Calculated properties

amorphous HfO2 with 6.7×10¹⁴ OH/cm², reaction [C6H5N]H* + Hf(NEtMe)4 → [C6H5N]Hf(NEtMe)3* + HNEtMe (Hf(NEtMe)4 = tetrakis(ethylmethylamido)hafnium) at a full inhibitor layer of aniline (bound by aniline + OH* → C6H6N* + H2O; 4.2 per nm²), less one molecule per cell,, surface cell area 1.19 nm², p = 10 Pa by transition-state theory on optB88-vdW//r2SCAN+rVV10 (remark: not checked against measurements; one patch of a glass that a learned potential made; with estimated vibrations) → log10 of the reaction probability per collision (250 °C) -5.3
α-cristobalite SiO2(101) with 4.9 Q³ silanols per nm², reaction O-H* + HfCl4 → O-HfCl3* + HCl at a full inhibitor layer of (dimethylamino)trimethylsilane (bound by SiMe3(NMe2) + H* → SiC3H9* + C2H7N; 2.5 per nm²), simulation cell cross-section 1.63 nm² by rev-vdW-DF2//r2SCAN+rVV10 (remark: not checked against measurements) → reaction energy (from the separated reactants to the adsorbed products) 0.59 eV, reaction energy (from the separated reactants to the separated products) 0.76 eV
bare Ru(0001), reaction Ir(MeCp)(chd) → Ir(chd)* + MeCp* (Ir(MeCp)(chd) = (1,3-cyclohexadiene)(methylcyclopentadienyl)iridium), 1.01 nm² cell by RPBE//r2SCAN+rVV10 (remark: r2SCAN+rVV10 missed its lab check on barriers; a higher saddle may lie on the way; crowded by its periodic images) → transition-state energy (relative to the separated reactants) -0.36 eV
bare W(110), reaction Ta(NtBu)(NMe2)3 → C10H26N4Ta* + H* (by C-H scission; Ta(NtBu)(NMe2)3 = (tert-butylimido)tris(dimethylamido)tantalum) at a full inhibitor layer of aniline (bound by aniline → C6H6N* + ½ H2; 2.7 per nm²), 1.48 nm² cell, gas at 10 Pa by transition-state theory on optB88-vdW//r2SCAN+rVV10 (remark: not checked against measurements; a product has no bond to the surface, and might desorb; an unconfirmed saddle; the inhibitors move aside, over an unknown barrier; with estimated vibrations) → log10 of the reverse rate constant in s⁻¹ (250 °C) 8.3
clean (100)-oriented TiN surface, bis(acetylacetonato)dioxomolybdenum adsorbed on a full inhibitor layer of butanethiol (bound by BuSH → C4H9S* + ½ H2; 5.6 per nm²), less one molecule per cell,, simulation cell cross-section 1.78 nm² by transition-state theory on r2SCAN+rVV10 (remark: not checked against measurements; its electronic state is in doubt; the reference layer relaxed to a lower form; with estimated vibrations) → log10 of the rate constant of molecular desorption in s⁻¹ (150 °C) 12.2